Relaxed structures from a DFT study of Si on W's site beside a vacancy of Se in free-standing monolayer 2H-WSe2

They can include metastable forms and reference structures, such as a clean host or a free molecule. Learned potentials proposed many of the starting structures, and made any amorphous part.

A slab (Se71SiW35, charge -1, net moment 1 μB), relaxed in HSE06:
107
Lattice="19.7233 0 0 -9.8616 17.0809 0 0 0 19" pbc="T T F"
Se 3.307 1.953 7.844
Se 16.415 1.953 7.842
Se -6.544 13.246 7.844
Se 6.544 13.246 7.844
Se 9.861 13.241 7.824
Se -8.082 16.091 7.755
Se -4.865 16.12 7.842
Se 4.864 16.119 7.841
Se 8.082 16.091 7.755
Se 6.587 1.909 7.894
Se 9.861 1.905 7.904
Se 13.135 1.909 7.892
Se -1.647 4.748 7.867
Se 1.648 4.745 7.869
Se 4.932 4.766 7.914
Se 8.218 4.752 7.91
Se 11.504 4.752 7.909
Se 14.791 4.767 7.912
Se -3.285 7.594 7.904
Se 0 7.583 7.917
Se 3.285 7.593 7.905
Se 6.572 7.591 7.908
Se 9.861 7.588 7.909
Se 13.151 7.592 7.907
Se -4.92 10.425 7.897
Se -1.638 10.431 7.899
Se 1.638 10.43 7.899
Se 4.92 10.424 7.897
Se 8.209 10.42 7.889
Se 11.514 10.42 7.888
Se -3.271 13.272 7.887
Se 0 13.276 7.894
Se 3.271 13.271 7.887
Se -1.626 16.129 7.886
Se 1.625 16.129 7.885
Se -0.001 1.592 8.397
Si 9.862 16.38 9.295
W 3.382 0.049 9.471
W 16.341 0.049 9.469
W 1.703 2.913 9.532
W 4.931 2.852 9.548
W 14.791 2.852 9.546
W 18.019 2.915 9.531
W -6.565 11.387 9.545
W 6.565 11.387 9.545
W 9.862 11.381 9.531
W -4.931 14.23 9.524
W 4.931 14.23 9.523
W 8.196 14.18 9.477
W 11.527 14.18 9.477
W -3.268 17.071 9.541
W 3.267 17.071 9.54
W 8.219 2.851 9.565
W 11.503 2.851 9.564
W -3.267 5.707 9.57
W 0 5.662 9.56
W 3.267 5.706 9.572
W 6.578 5.703 9.573
W 9.862 5.695 9.572
W 13.145 5.703 9.571
W -4.927 8.539 9.568
W -1.649 8.543 9.567
W 1.649 8.542 9.568
W 4.927 8.539 9.569
W 8.216 8.54 9.565
W 11.508 8.54 9.564
W -3.281 11.382 9.557
W 0 11.383 9.561
W 3.281 11.382 9.557
W -1.638 14.235 9.551
W 1.637 14.234 9.551
W 0 17.078 9.557
Se -8.242 16.238 11.023
Se 8.242 16.24 11.022
Se 3.264 1.893 11.189
Se 6.57 1.891 11.211
Se 9.862 1.896 11.222
Se 13.154 1.892 11.21
Se 16.459 1.893 11.187
Se -1.624 4.73 11.245
Se 1.623 4.729 11.245
Se 4.926 4.745 11.219
Se 8.217 4.744 11.232
Se 11.507 4.744 11.232
Se 14.797 4.744 11.217
Se -3.284 7.594 11.234
Se 0 7.576 11.214
Se 3.284 7.594 11.235
Se 6.574 7.598 11.232
Se 9.862 7.598 11.228
Se 13.149 7.598 11.232
Se -4.931 10.446 11.219
Se -1.643 10.44 11.226
Se 1.643 10.441 11.226
Se 4.931 10.446 11.219
Se 8.22 10.453 11.207
Se 11.503 10.452 11.207
Se -6.586 13.304 11.19
Se -3.296 13.292 11.202
Se 0 13.286 11.217
Se 3.295 13.292 11.202
Se 6.586 13.304 11.19
Se 9.861 13.304 11.164
Se -4.93 16.133 11.182
Se -1.643 16.13 11.216
Se 1.642 16.13 11.216
Se 4.929 16.134 11.181

A slab (Se71SiW35, charge -2), relaxed in r2SCAN+rVV10:
107
Lattice="19.7951 0 0 -9.8975 17.143 0 0 0 19" pbc="T T F"
Se -8.09 16.133 7.739
Se 8.089 16.133 7.74
Se -6.56 13.288 7.848
Se 9.897 13.289 7.821
Se -4.874 16.176 7.84
Se 4.874 16.176 7.843
Se 6.599 1.915 7.906
Se 9.897 1.914 7.923
Se 13.195 1.914 7.908
Se 3.271 1.964 7.86
Se 16.522 1.963 7.863
Se -1.64 4.776 7.873
Se 1.639 4.777 7.872
Se 4.94 4.779 7.921
Se 8.244 4.765 7.928
Se 11.55 4.765 7.929
Se 14.854 4.778 7.923
Se -3.294 7.62 7.916
Se -0.001 7.637 7.915
Se 3.292 7.621 7.916
Se 6.591 7.615 7.923
Se 9.897 7.609 7.923
Se 13.203 7.614 7.923
Se -4.934 10.46 7.907
Se -1.645 10.478 7.91
Se 1.644 10.478 7.91
Se 4.933 10.461 7.908
Se 8.236 10.454 7.899
Se 11.558 10.454 7.899
Se -3.279 13.322 7.898
Se 0 13.33 7.907
Se 3.278 13.322 7.899
Se 6.56 13.29 7.85
Se -1.63 16.191 7.9
Se 1.63 16.191 7.901
Se -0.001 1.603 8.275
Si 9.899 16.47 9.264
W 3.398 0.03 9.47
W 16.398 0.029 9.473
W -1.61 2.944 9.538
W 1.609 2.944 9.536
W 9.897 11.424 9.538
W 8.223 14.235 9.476
W 11.573 14.234 9.475
W -4.945 14.285 9.533
W 4.945 14.285 9.535
W 9.897 -0.001 9.577
W 4.925 2.86 9.552
W 8.239 2.857 9.583
W 11.554 2.856 9.584
W 14.868 2.86 9.554
W -3.27 5.722 9.581
W -0.001 5.718 9.561
W 3.269 5.722 9.58
W 6.591 5.718 9.588
W 9.897 5.712 9.592
W 13.203 5.717 9.589
W -4.94 8.571 9.583
W -1.652 8.584 9.58
W 1.651 8.584 9.58
W 4.939 8.571 9.583
W 8.244 8.568 9.58
W 11.55 8.568 9.58
W -6.585 11.425 9.556
W -3.293 11.427 9.572
W 0 11.432 9.577
W 3.292 11.427 9.572
W 6.584 11.425 9.557
W -1.642 14.29 9.568
W 1.641 14.29 9.569
W -3.285 17.13 9.555
W 3.284 17.13 9.556
Se -8.274 16.3 11.011
Se 8.276 16.3 11.013
Se 3.202 1.909 11.171
Se 6.568 1.898 11.225
Se 9.896 1.904 11.243
Se 13.225 1.898 11.228
Se 16.592 1.908 11.173
Se 4.926 4.751 11.234
Se 14.867 4.751 11.236
Se -3.289 7.617 11.249
Se -0.001 7.621 11.232
Se 3.288 7.617 11.248
Se 6.592 7.623 11.249
Se 9.897 7.623 11.248
Se 13.202 7.623 11.249
Se -4.948 10.484 11.237
Se -1.65 10.485 11.244
Se 1.649 10.485 11.245
Se 4.947 10.484 11.237
Se 8.25 10.492 11.22
Se 11.545 10.493 11.22
Se -3.309 13.344 11.22
Se -0.001 13.338 11.238
Se 3.307 13.344 11.221
Se -6.613 13.356 11.197
Se 6.613 13.356 11.199
Se 9.898 13.362 11.167
Se -4.953 16.192 11.199
Se -1.653 16.192 11.236
Se 1.651 16.192 11.237
Se 4.953 16.192 11.201
Se -1.598 4.753 11.261
Se 1.597 4.753 11.26
Se 8.239 4.758 11.251
Se 11.554 4.758 11.252

A slab (Se71SiW35, charge -2), relaxed in r2SCAN+rVV10:
107
Lattice="19.7951 0 0 -9.8975 17.143 0 0 0 19" pbc="T T F"
Se 3.406 1.894 7.775
Se 6.651 1.895 7.825
Se 9.897 1.898 7.835
Se 13.143 1.895 7.826
Se 16.389 1.894 7.776
Se -1.669 4.746 7.799
Se 1.668 4.746 7.799
Se 8.256 4.771 7.834
Se 11.539 4.771 7.834
Se -3.306 7.634 7.822
Se 3.305 7.634 7.822
Se 6.602 7.632 7.836
Se 9.897 7.634 7.84
Se 13.192 7.632 7.836
Se -4.949 10.483 7.839
Se -1.645 10.462 7.833
Se 1.644 10.462 7.833
Se 4.948 10.483 7.839
Se 8.246 10.493 7.838
Se 11.548 10.493 7.838
Se -6.59 13.342 7.822
Se -3.288 13.32 7.837
Se 0 13.316 7.836
Se 3.287 13.32 7.837
Se 6.589 13.342 7.822
Se 9.897 13.352 7.834
Se -4.892 16.173 7.831
Se -1.631 16.173 7.828
Se 1.631 16.173 7.828
Se 4.892 16.173 7.831
Se 4.963 4.773 7.858
Se 14.831 4.772 7.859
Se -0.001 7.577 7.866
Se -8.19 16.271 7.856
Se 8.19 16.272 7.856
W 3.427 0.056 9.499
W 16.368 0.056 9.5
Se -0.001 1.702 9.5
W 5.02 2.826 9.5
W 14.774 2.826 9.5
W 8.267 2.861 9.5
W 11.527 2.861 9.5
W 1.982 2.958 9.499
W 17.813 2.958 9.5
W 0 5.638 9.5
W 6.619 5.731 9.5
W 9.897 5.724 9.5
W 13.175 5.731 9.501
W -3.287 5.762 9.501
W 3.286 5.762 9.5
W -4.949 8.579 9.501
W -1.667 8.567 9.501
W 1.666 8.567 9.501
W 4.948 8.579 9.501
W 8.246 8.589 9.501
W 11.548 8.589 9.501
W -6.594 11.448 9.501
W -3.288 11.42 9.501
W 0 11.413 9.501
W 3.287 11.42 9.501
W 6.593 11.448 9.501
W 9.897 11.444 9.501
W -8.215 14.27 9.5
W -4.937 14.271 9.5
W -1.639 14.276 9.501
W 1.639 14.276 9.501
W 4.936 14.271 9.501
W 8.215 14.27 9.5
Si 9.898 16.432 9.5
W -3.252 17.13 9.5
W 0 17.128 9.5
W 3.252 17.13 9.5
Se 4.963 4.772 11.142
Se 14.832 4.772 11.143
Se 0 7.576 11.136
Se -8.19 16.272 11.144
Se 8.19 16.272 11.144
Se 3.405 1.893 11.223
Se 6.651 1.895 11.175
Se 9.897 1.898 11.165
Se 13.143 1.895 11.175
Se 16.389 1.893 11.224
Se -1.669 4.746 11.201
Se 1.668 4.745 11.2
Se 8.256 4.77 11.166
Se 11.539 4.77 11.167
Se -3.306 7.633 11.179
Se 3.305 7.633 11.179
Se 6.602 7.632 11.165
Se 9.897 7.634 11.161
Se 13.192 7.632 11.166
Se -4.949 10.483 11.163
Se -1.645 10.462 11.169
Se 1.644 10.462 11.169
Se 4.948 10.483 11.163
Se 8.247 10.493 11.163
Se 11.548 10.493 11.163
Se -6.59 13.342 11.179
Se -3.288 13.32 11.164
Se 0 13.316 11.166
Se 3.287 13.32 11.165
Se 6.59 13.342 11.179
Se 9.897 13.353 11.166
Se -4.893 16.173 11.169
Se -1.631 16.173 11.172
Se 1.63 16.173 11.173
Se 4.892 16.173 11.169

A slab (Se71SiW35, charge -2, net moment 2 μB), relaxed in r2SCAN+rVV10:
107
Lattice="19.7951 0 0 -9.8975 17.143 0 0 0 19" pbc="T T F"
Se 3.435 1.886 7.738
Se 16.358 1.886 7.74
Se 6.661 1.893 7.824
Se 9.898 1.894 7.831
Se 13.134 1.893 7.826
Se -1.648 4.756 7.809
Se 1.648 4.758 7.806
Se 8.258 4.771 7.832
Se 11.538 4.77 7.833
Se -3.309 7.622 7.827
Se 0 7.603 7.846
Se 3.309 7.624 7.826
Se 6.603 7.631 7.834
Se 9.898 7.636 7.839
Se 13.192 7.631 7.834
Se -4.951 10.483 7.837
Se -1.648 10.462 7.833
Se 1.648 10.463 7.833
Se 4.95 10.484 7.837
Se 8.247 10.496 7.838
Se 11.547 10.496 7.837
Se -6.593 13.347 7.822
Se -3.289 13.32 7.834
Se 0 13.313 7.833
Se 3.289 13.321 7.836
Se 6.592 13.348 7.823
Se 9.897 13.359 7.835
Se -4.892 16.175 7.833
Se -1.629 16.17 7.826
Se 1.629 16.17 7.827
Se 4.891 16.175 7.835
Se 4.968 4.765 7.856
Se 14.827 4.764 7.858
Se -8.191 16.286 7.858
Se 8.19 16.286 7.859
W 3.433 0.079 9.499
W 16.361 0.079 9.501
Se -0.001 1.732 9.501
W 5.018 2.808 9.498
W 14.776 2.808 9.5
W 2.05 2.937 9.498
W 8.274 2.859 9.498
W 11.52 2.859 9.499
W 17.742 2.936 9.501
W -3.284 5.741 9.5
W 0.001 5.696 9.499
W 3.284 5.741 9.498
W 6.622 5.73 9.498
W 9.897 5.725 9.499
W 13.173 5.73 9.499
W -4.953 8.579 9.499
W -1.661 8.563 9.499
W 1.66 8.563 9.498
W 4.953 8.579 9.499
W 8.246 8.59 9.499
W 11.549 8.59 9.499
W -3.292 11.422 9.499
W 0 11.413 9.499
W 3.292 11.422 9.499
W 9.897 11.449 9.5
W -6.595 11.451 9.499
W 6.594 11.451 9.5
W -8.217 14.279 9.5
W -4.937 14.272 9.499
W -1.64 14.273 9.498
W 1.639 14.273 9.499
W 4.936 14.271 9.5
W 8.217 14.279 9.501
Si 9.897 16.455 9.501
W -3.247 17.13 9.498
W 0 17.125 9.499
W 3.246 17.129 9.5
Se 4.968 4.765 11.139
Se 14.827 4.765 11.141
Se -8.19 16.285 11.141
Se 8.191 16.285 11.143
Se 6.66 1.894 11.172
Se 9.897 1.894 11.166
Se 13.133 1.893 11.174
Se -1.647 4.758 11.191
Se 1.649 4.758 11.19
Se 8.257 4.77 11.164
Se 11.537 4.771 11.165
Se -3.309 7.623 11.172
Se 0 7.603 11.151
Se 3.309 7.623 11.171
Se 6.603 7.631 11.163
Se 9.897 7.636 11.159
Se 13.192 7.631 11.164
Se -4.95 10.483 11.161
Se -1.648 10.462 11.164
Se 1.648 10.462 11.164
Se 4.95 10.483 11.161
Se 8.247 10.496 11.161
Se 11.548 10.496 11.161
Se -6.592 13.347 11.177
Se -3.289 13.321 11.163
Se -0.001 13.313 11.164
Se 3.288 13.32 11.164
Se 6.592 13.347 11.178
Se 9.898 13.359 11.165
Se -4.891 16.175 11.164
Se -1.63 16.17 11.171
Se 1.628 16.17 11.172
Se 4.89 16.175 11.166
Se 3.436 1.887 11.258
Se 16.357 1.886 11.262

A slab (Se71SiW35, charge -2), relaxed in r2SCAN+rVV10:
107
Lattice="19.7951 0 0 -9.8975 17.143 0 0 0 19" pbc="T T F"
Se 8.099 16.092 7.648
Se -0.023 1.895 7.751
Se 16.481 1.967 7.776
Se -1.649 4.782 7.848
Se 4.883 16.166 7.818
Se 9.881 1.909 7.949
Se 13.18 1.913 7.9
Se 1.659 4.742 7.893
Se 11.538 4.772 7.946
Se 14.837 4.79 7.904
Se -3.299 7.625 7.933
Se 0.001 7.625 7.927
Se -1.655 10.479 7.947
Se 1.64 10.467 7.941
Se 4.938 10.458 7.945
Se -0.017 13.328 7.942
Se 3.269 13.311 7.91
Se 6.571 13.292 7.866
Se 9.934 13.336 7.945
Se 1.621 16.187 7.917
Se 3.295 1.906 7.95
Se 6.581 1.908 7.969
Se 4.947 4.762 7.964
Se 8.24 4.765 7.968
Se 3.296 7.605 7.953
Se 6.594 7.618 7.967
Se 9.895 7.626 7.966
Se 13.192 7.633 7.953
Se -4.945 10.477 7.96
Se 8.25 10.474 7.956
Se 11.554 10.485 7.971
Se -6.579 13.336 7.961
Se -3.308 13.337 7.971
Se -4.98 16.189 7.971
Se -1.668 16.191 7.955
Se -8.415 16.2 8.131
W 16.466 0.052 9.364
W -1.622 2.865 9.429
W 1.56 2.846 9.539
W 14.871 2.865 9.527
W 4.945 14.284 9.526
W 8.213 14.288 9.481
W 3.301 17.131 9.549
W 3.322 0.036 9.647
W 9.895 -0.001 9.605
W 4.931 2.87 9.629
W 8.24 2.856 9.626
W 11.552 2.857 9.593
W -3.278 5.7 9.57
W 0.007 5.687 9.555
W 3.278 5.695 9.612
W 6.59 5.716 9.632
W 9.897 5.716 9.624
W 13.203 5.717 9.599
W -4.939 8.564 9.614
W -1.649 8.564 9.6
W 1.642 8.563 9.605
W 4.935 8.565 9.623
W 8.242 8.575 9.627
W 11.549 8.576 9.627
W -6.575 11.434 9.633
W -3.295 11.421 9.625
W -0.002 11.424 9.609
W 3.289 11.423 9.598
W 6.578 11.435 9.597
W 9.891 11.443 9.619
W -4.953 14.286 9.646
W -1.648 14.286 9.62
W 1.643 14.286 9.588
W -3.31 17.139 9.627
Si 0.477 0.534 9.716
W -8.202 14.223 9.661
Se 8.54 16.43 10.772
Se 16.593 1.873 11.118
Se 5.04 16.224 11.146
Se 13.244 1.895 11.213
Se -1.609 4.669 11.194
Se 14.874 4.732 11.229
Se -0.007 7.579 11.247
Se 3.318 13.354 11.234
Se 6.605 13.395 11.209
Se 9.829 13.382 11.246
Se 1.679 16.195 11.246
Se 3.213 1.943 11.281
Se 6.581 1.906 11.29
Se 9.913 1.903 11.27
Se 1.585 4.692 11.253
Se 4.928 4.768 11.291
Se 8.247 4.761 11.29
Se 11.564 4.752 11.268
Se -3.282 7.581 11.259
Se 3.276 7.6 11.278
Se 6.589 7.626 11.291
Se 9.897 7.623 11.289
Se 13.207 7.609 11.277
Se -4.935 10.457 11.289
Se -1.641 10.46 11.277
Se 1.648 10.471 11.27
Se 4.939 10.489 11.272
Se 8.231 10.497 11.274
Se 11.543 10.49 11.286
Se -6.569 13.308 11.336
Se -3.286 13.33 11.291
Se 0.014 13.334 11.27
Se -4.947 16.205 11.306
Se -1.643 16.194 11.28
Se -8.192 16.164 11.352

A slab (Se71SiW35, charge -2), relaxed in HSE06:
107
Lattice="19.7233 0 0 -9.8616 17.0809 0 0 0 19" pbc="T T F"
Se -8.06 16.069 7.747
Se 8.061 16.069 7.746
Se 9.862 13.236 7.83
Se -4.858 16.118 7.847
Se 4.858 16.118 7.846
Se 6.576 1.907 7.911
Se 9.861 1.906 7.926
Se 13.146 1.907 7.91
Se 3.26 1.961 7.866
Se 16.462 1.961 7.864
Se 8.215 4.748 7.932
Se 11.508 4.748 7.932
Se -1.638 4.76 7.876
Se 1.638 4.759 7.877
Se 4.924 4.763 7.926
Se 14.799 4.764 7.925
Se -3.282 7.593 7.92
Se 0 7.61 7.917
Se 3.281 7.593 7.921
Se 6.568 7.587 7.928
Se 9.862 7.582 7.929
Se 13.155 7.587 7.927
Se -4.916 10.422 7.913
Se -1.639 10.441 7.915
Se 1.639 10.44 7.915
Se 4.916 10.422 7.913
Se 8.207 10.415 7.905
Se 11.516 10.415 7.905
Se -6.536 13.239 7.855
Se 6.536 13.239 7.855
Se -3.268 13.274 7.904
Se 0 13.281 7.912
Se 3.268 13.274 7.904
Se -1.624 16.132 7.905
Se 1.624 16.132 7.905
Se 0 1.588 8.263
Si 9.863 16.424 9.263
W 3.382 0.033 9.472
W 16.342 0.033 9.47
W -1.601 2.926 9.532
W 1.601 2.926 9.534
W 9.862 11.38 9.542
W -4.929 14.233 9.536
W 4.929 14.233 9.536
W 8.194 14.176 9.478
W 11.529 14.176 9.479
W 9.862 -0.002 9.577
W 8.211 2.846 9.584
W 11.512 2.846 9.583
W 4.911 2.853 9.553
W 14.812 2.852 9.552
W -3.26 5.701 9.58
W 0 5.698 9.558
W 3.259 5.701 9.581
W 6.569 5.697 9.59
W 9.862 5.691 9.592
W 13.154 5.697 9.589
W -4.922 8.539 9.585
W 4.922 8.539 9.585
W 8.215 8.536 9.583
W 11.509 8.536 9.583
W -1.646 8.552 9.58
W 1.645 8.552 9.58
W -6.561 11.383 9.559
W -3.281 11.386 9.574
W 0 11.39 9.578
W 3.281 11.386 9.574
W 6.561 11.383 9.559
W -1.636 14.238 9.57
W 1.636 14.238 9.57
W -3.272 17.068 9.556
W 3.272 17.069 9.555
Se -8.25 16.24 11.006
Se 8.251 16.241 11.005
Se 3.196 1.905 11.167
Se 6.546 1.892 11.223
Se 9.862 1.897 11.24
Se 13.177 1.892 11.222
Se 16.527 1.905 11.166
Se 4.911 4.735 11.233
Se 8.211 4.74 11.249
Se 11.513 4.74 11.249
Se 14.813 4.734 11.232
Se -3.275 7.588 11.245
Se 0 7.591 11.227
Se 3.275 7.588 11.246
Se 6.569 7.594 11.248
Se 9.862 7.594 11.246
Se 13.154 7.594 11.248
Se -4.929 10.445 11.236
Se -1.643 10.445 11.242
Se 1.643 10.446 11.242
Se 4.929 10.445 11.236
Se 8.22 10.452 11.22
Se 11.503 10.452 11.22
Se -6.589 13.306 11.198
Se -3.298 13.296 11.218
Se 0 13.29 11.236
Se 3.298 13.296 11.218
Se 6.589 13.307 11.198
Se 9.862 13.31 11.167
Se -4.938 16.136 11.197
Se -1.646 16.133 11.233
Se 1.646 16.133 11.233
Se 4.938 16.137 11.195
Se -1.59 4.732 11.253
Se 1.589 4.733 11.254

A slab (Se71SiW35, charge -2), relaxed in HSE06:
107
Lattice="19.7233 0 0 -9.8616 17.0809 0 0 0 19" pbc="T T F"
Se 3.4 1.887 7.78
Se 6.63 1.886 7.828
Se 9.862 1.889 7.838
Se 13.093 1.886 7.828
Se 16.322 1.888 7.781
Se -1.669 4.728 7.804
Se 1.668 4.728 7.803
Se 8.227 4.752 7.837
Se 11.496 4.752 7.837
Se -3.294 7.606 7.824
Se 3.294 7.606 7.824
Se 6.58 7.603 7.838
Se 9.862 7.605 7.842
Se 13.144 7.603 7.838
Se -4.931 10.443 7.842
Se -1.638 10.422 7.835
Se 1.638 10.422 7.835
Se 4.931 10.443 7.841
Se 8.217 10.453 7.84
Se 11.506 10.453 7.841
Se -6.566 13.291 7.824
Se -3.276 13.27 7.839
Se 0 13.265 7.838
Se 3.276 13.27 7.84
Se 6.566 13.291 7.825
Se 9.862 13.3 7.838
Se -4.875 16.114 7.834
Se -1.624 16.112 7.831
Se 1.625 16.112 7.831
Se 4.875 16.114 7.835
Se 4.946 4.754 7.862
Se 14.777 4.754 7.863
Se 0 7.542 7.869
Se -8.161 16.209 7.862
Se 8.161 16.21 7.864
W 3.414 0.057 9.499
W 16.308 0.057 9.501
Se 0 1.692 9.5
W 5.007 2.815 9.499
W 8.239 2.849 9.499
W 11.484 2.849 9.5
W 14.715 2.816 9.5
W 1.974 2.941 9.499
W 17.749 2.941 9.501
W 0 5.609 9.5
W -3.277 5.742 9.5
W 3.277 5.741 9.499
W 6.597 5.71 9.499
W 9.861 5.702 9.5
W 13.126 5.71 9.5
W -4.932 8.546 9.5
W -1.66 8.533 9.5
W 1.66 8.533 9.499
W 4.932 8.546 9.499
W 8.217 8.556 9.5
W 11.506 8.556 9.5
W -6.57 11.404 9.5
W -3.276 11.376 9.499
W 0 11.369 9.499
W 3.276 11.376 9.499
W 6.57 11.404 9.5
W 9.862 11.399 9.5
W -8.186 14.211 9.5
W -4.919 14.217 9.499
W -1.634 14.222 9.499
W 1.634 14.222 9.5
W 4.919 14.217 9.5
W 8.186 14.211 9.5
Si 9.862 16.377 9.5
W -3.238 17.066 9.499
W 0 17.063 9.5
W 3.238 17.066 9.5
Se 4.946 4.754 11.136
Se 14.777 4.755 11.137
Se 0 7.543 11.129
Se -8.16 16.209 11.138
Se 8.161 16.21 11.138
Se 3.401 1.887 11.219
Se 6.63 1.886 11.171
Se 9.861 1.889 11.161
Se 13.093 1.886 11.172
Se 16.322 1.887 11.22
Se -1.668 4.729 11.197
Se 1.668 4.728 11.196
Se 8.227 4.752 11.162
Se 11.496 4.752 11.163
Se -3.294 7.606 11.175
Se 3.294 7.606 11.175
Se 6.579 7.603 11.161
Se 9.861 7.605 11.157
Se 13.144 7.603 11.161
Se -4.93 10.444 11.158
Se -1.638 10.422 11.164
Se 1.638 10.422 11.164
Se 4.93 10.443 11.157
Se 8.217 10.453 11.159
Se 11.507 10.453 11.159
Se -6.565 13.291 11.175
Se -3.276 13.27 11.159
Se 0 13.265 11.161
Se 3.276 13.27 11.16
Se 6.565 13.291 11.175
Se 9.862 13.3 11.162
Se -4.875 16.114 11.164
Se -1.625 16.112 11.168
Se 1.624 16.112 11.168
Se 4.875 16.114 11.165

A slab (Se71SiW35, charge -2), relaxed in HSE06:
107
Lattice="19.7233 0 0 -9.8616 17.0809 0 0 0 19" pbc="T T F"
Se 3.401 1.887 7.778
Se 6.63 1.888 7.828
Se 9.862 1.891 7.838
Se 13.094 1.888 7.828
Se 16.322 1.887 7.778
Se -1.665 4.736 7.802
Se 1.665 4.736 7.802
Se 8.226 4.754 7.837
Se 11.497 4.754 7.837
Se -3.294 7.61 7.824
Se 3.294 7.61 7.824
Se 6.579 7.604 7.838
Se 9.862 7.607 7.842
Se 13.144 7.604 7.838
Se -4.93 10.445 7.842
Se -1.638 10.426 7.835
Se 1.638 10.426 7.835
Se 4.93 10.445 7.842
Se 8.216 10.454 7.84
Se 11.507 10.454 7.84
Se -6.565 13.291 7.824
Se -3.276 13.273 7.839
Se 0 13.268 7.838
Se 3.276 13.273 7.839
Se 6.565 13.292 7.824
Se 9.861 13.3 7.837
Se -4.875 16.116 7.835
Se -1.624 16.115 7.83
Se 1.624 16.115 7.831
Se 4.875 16.116 7.835
Se 4.944 4.756 7.864
Se 14.779 4.756 7.864
Se 0 7.549 7.87
Se -8.161 16.207 7.861
Se 8.161 16.207 7.861
W 3.414 0.058 9.5
W 16.309 0.058 9.5
Se 0 1.674 9.498
W 5.005 2.816 9.5
W 14.718 2.816 9.5
W 8.239 2.852 9.499
W 11.484 2.851 9.5
W 1.979 2.95 9.5
W 17.744 2.95 9.5
W 0 5.616 9.501
W -3.274 5.745 9.5
W 3.273 5.745 9.5
W 6.596 5.712 9.5
W 9.862 5.704 9.499
W 13.127 5.712 9.5
W -4.932 8.548 9.5
W -1.661 8.538 9.5
W 1.661 8.538 9.5
W 4.931 8.548 9.5
W 8.216 8.557 9.499
W 11.507 8.557 9.499
W -6.569 11.405 9.499
W -3.275 11.379 9.5
W 0 11.372 9.5
W 3.275 11.379 9.5
W 6.569 11.405 9.499
W 9.862 11.4 9.499
W -8.185 14.21 9.499
W -4.92 14.219 9.499
W -1.634 14.224 9.499
W 1.634 14.224 9.499
W 4.919 14.219 9.499
W 8.185 14.21 9.499
Si 9.862 16.379 9.499
W -3.238 17.068 9.499
W 0 17.066 9.499
W 3.238 17.068 9.5
Se 4.944 4.756 11.136
Se 14.779 4.756 11.136
Se 0 7.55 11.13
Se -8.161 16.207 11.137
Se 8.161 16.207 11.137
Se 3.401 1.886 11.222
Se 6.63 1.888 11.171
Se 9.862 1.891 11.161
Se 13.093 1.888 11.171
Se 16.322 1.886 11.222
Se -1.666 4.736 11.199
Se 1.666 4.736 11.199
Se 8.226 4.754 11.162
Se 11.497 4.754 11.162
Se -3.294 7.61 11.176
Se 3.294 7.61 11.176
Se 6.579 7.605 11.161
Se 9.862 7.607 11.157
Se 13.144 7.605 11.161
Se -4.93 10.446 11.158
Se -1.639 10.426 11.165
Se 1.638 10.426 11.165
Se 4.93 10.446 11.158
Se 8.217 10.454 11.159
Se 11.507 10.454 11.159
Se -6.565 13.292 11.175
Se -3.276 13.273 11.159
Se 0 13.268 11.161
Se 3.276 13.273 11.16
Se 6.565 13.292 11.175
Se 9.861 13.3 11.162
Se -4.875 16.115 11.164
Se -1.624 16.115 11.168
Se 1.624 16.115 11.168
Se 4.875 16.115 11.164

A slab (Se71SiW35, charge +2), relaxed in HSE06:
107
Lattice="19.7233 0 0 -9.8616 17.0809 0 0 0 19" pbc="T T F"
Se 6.555 1.912 7.837
Se 9.862 1.905 7.831
Se 13.168 1.912 7.838
Se 8.215 4.741 7.834
Se 11.508 4.741 7.834
Se -1.639 4.821 7.767
Se 1.639 4.821 7.767
Se 4.925 4.76 7.833
Se 14.798 4.76 7.833
Se -3.295 7.62 7.834
Se 0 7.625 7.842
Se 3.295 7.62 7.833
Se 6.574 7.584 7.829
Se 9.862 7.573 7.827
Se 13.15 7.584 7.829
Se -4.925 10.432 7.827
Se 4.925 10.432 7.827
Se 8.21 10.403 7.832
Se 11.513 10.403 7.832
Se -1.642 10.457 7.831
Se 1.642 10.457 7.831
Se -6.56 13.244 7.822
Se 6.56 13.244 7.822
Se 9.862 13.201 7.805
Se -3.287 13.287 7.839
Se 0 13.297 7.831
Se 3.286 13.287 7.839
Se -8.15 16.107 7.84
Se -4.898 16.122 7.817
Se -1.641 16.143 7.835
Se 1.641 16.143 7.835
Se 4.898 16.122 7.817
Se 8.15 16.107 7.84
Se 3.21 1.927 7.878
Se 16.513 1.927 7.879
W 6.571 0.003 9.498
W 9.862 0.013 9.497
W 13.152 0.003 9.498
Se 0 1.388 9.503
W 8.213 2.846 9.497
W 11.51 2.847 9.497
W 4.911 2.877 9.498
W 14.812 2.877 9.499
W -1.596 3.108 9.501
W 1.596 3.108 9.501
W -3.281 5.723 9.499
W 0 5.702 9.5
W 3.28 5.723 9.499
W 6.569 5.695 9.497
W 9.862 5.687 9.496
W 13.154 5.695 9.497
W 4.939 8.546 9.497
W 8.218 8.515 9.496
W 11.505 8.515 9.496
W 14.785 8.546 9.498
W -1.652 8.567 9.499
W 1.651 8.567 9.499
W 9.862 11.338 9.497
W -3.289 11.387 9.498
W 0 11.403 9.498
W 3.289 11.387 9.498
W 6.563 11.361 9.497
W 13.16 11.361 9.497
W 8.214 14.108 9.499
W 11.51 14.108 9.499
W -4.939 14.233 9.498
W -1.641 14.243 9.497
W 1.641 14.243 9.497
W 4.939 14.233 9.498
Si 9.862 16.113 9.503
W -6.502 17.056 9.5
W 6.502 17.056 9.5
Se 3.212 1.927 11.121
Se 16.511 1.927 11.121
Se 6.557 1.912 11.158
Se 9.862 1.905 11.162
Se 13.166 1.912 11.158
Se 8.216 4.741 11.159
Se 11.507 4.741 11.159
Se -1.64 4.822 11.233
Se 1.64 4.822 11.233
Se 4.927 4.761 11.163
Se 14.796 4.761 11.163
Se -3.296 7.62 11.163
Se 0 7.627 11.156
Se 3.296 7.62 11.163
Se 6.574 7.584 11.165
Se 9.861 7.573 11.164
Se 13.149 7.584 11.165
Se -4.925 10.432 11.168
Se 4.925 10.432 11.167
Se 8.21 10.402 11.161
Se 11.513 10.402 11.161
Se -1.642 10.458 11.165
Se 1.642 10.458 11.165
Se -6.559 13.243 11.174
Se 6.559 13.243 11.174
Se 9.862 13.199 11.192
Se -3.286 13.287 11.157
Se 0 13.298 11.164
Se 3.286 13.287 11.157
Se -8.148 16.105 11.161
Se -4.896 16.122 11.18
Se -1.64 16.143 11.16
Se 1.64 16.143 11.16
Se 4.896 16.122 11.18
Se 8.148 16.105 11.161
